crystal	space group	system	theory	maximum site-projected spin moment [μ_B]
monoclinic GdS$_2$ (001) surface	P2$_1$/c	11.6 Å film	r²SCAN	7.001
Tl2MnCl2Br4	I4/mmm	neutral Cl interstitial, 36-atom cell	r²SCAN	3.086